Calculated properties

r2SCAN gives migration of the platinum interstitial in wurtzite ZnO (P63mc) (path: the lowest for long-range travel within one plane, charge 0) (remark: a rival form or path lies close; not checked against measurements) an activation energy for migration under hydrostatic strain, volume change -1.5% of 1.294 eV, an activation energy for migration under hydrostatic strain, volume change +1.5% of 1.298 eV, a hopping barrier for (001) biaxial strain of -2% of 1.399 eV, a hopping barrier for (001) biaxial strain of +2% of 1.169 eV, a migration energy at -1% strain under uniaxial stress along [100], most favorable orientation of 1.347 eV and a migration energy at +1% strain under uniaxial stress along [100], most favorable orientation of 1.288 eV. r2SCAN gives Cl migration by the interstitial mechanism in zinc-blende GaSb (F-43m) (path: the lowest for long-range travel, charge -1) (remark: a rival form or path lies close; not checked against measurements) an activation energy for migration under hydrostatic strain, volume change -1.5% of 0.976 eV, an activation energy for migration under hydrostatic strain, volume change +1.5% of 0.977 eV, a lowest migration barrier over all orientations under -2% biaxial strain in the (001) plane of 0.923 eV, a lowest migration barrier over all orientations under +2% biaxial strain in the (001) plane of 0.920 eV, a migration energy at -1% strain under uniaxial stress along [110], most favorable orientation of 0.926 eV and a migration energy at +1% strain under uniaxial stress along [110], most favorable orientation of 0.912 eV. r2SCAN gives migration of the manganese interstitial in cubic BAs (F-43m) (path: the lowest for long-range travel, charge +1) (remark: not checked against measurements) an activation energy for migration under hydrostatic strain, volume change -1.5% of 1.633 eV, an activation energy for migration under hydrostatic strain, volume change +1.5% of 1.481 eV, a lowest migration barrier over all orientations under -2% biaxial strain in the (001) plane of 1.713 eV, a lowest migration barrier over all orientations under +2% biaxial strain in the (001) plane of 1.402 eV, a migration energy at -1% strain under uniaxial stress along [110], most favorable orientation of 1.525 eV and a migration energy at +1% strain under uniaxial stress along [110], most favorable orientation of 1.444 eV. r2SCAN gives Cr migration by the interstitial mechanism in Si2N2O (Cmc21) (path: the lowest for long-range travel along one line, charge +1) (remark: the supercell may bias an open shell's anisotropy; not checked against measurements) an activation energy for migration under hydrostatic strain, volume change -1.5% of 0.409 eV, an activation energy for migration under hydrostatic strain, volume change +1.5% of 0.256 eV, a hopping barrier for (001) biaxial strain of -2% of 0.538 eV, a hopping barrier for (001) biaxial strain of +2% of 0.181 eV, a hopping barrier at ε = -1% under uniaxial stress σ ∥ [100] of 0.331 eV and a hopping barrier at ε = +1% under uniaxial stress σ ∥ [100] of 0.328 eV. r2SCAN predicts that migration of the magnesium interstitial in CaF2 (Fm-3m) (path: the lowest for long-range travel, charge +2) (remark: a rival form or path lies close; not checked against measurements) has an activation energy for migration under hydrostatic strain, volume change -1.5% of 2.258 eV, an activation energy for migration under hydrostatic strain, volume change +1.5% of 2.042 eV, a lowest migration barrier over all orientations under -2% biaxial strain in the (001) plane of 2.269 eV, a lowest migration barrier over all orientations under +2% biaxial strain in the (001) plane of 1.865 eV, a migration energy at -1% strain under uniaxial stress along [110], most favorable orientation of 2.122 eV and a migration energy at +1% strain under uniaxial stress along [110], most favorable orientation of 2.085 eV. r2SCAN gives migration of the sulfur interstitial in hafnon (HfSiO4) (path: the lowest for long-range travel along one line, charge +2) (remark: a rival form or path lies close; not checked against measurements) an activation energy for migration under hydrostatic strain, volume change -1.5% of 1.611 eV, an activation energy for migration under hydrostatic strain, volume change +1.5% of 1.492 eV, a hopping barrier for (001) biaxial strain of -2% of 1.921 eV, a hopping barrier for (001) biaxial strain of +2% of 1.166 eV, a migration energy at -1% strain under uniaxial stress along [100], most favorable orientation of 1.679 eV and a migration energy at +1% strain under uniaxial stress along [100], most favorable orientation of 1.499 eV.